Q: What does rev-vdW-DF2 give for Ir/Ir(100)?
A: The shortest bond from adsorbate Ir to surface Ir is 2.54 Å.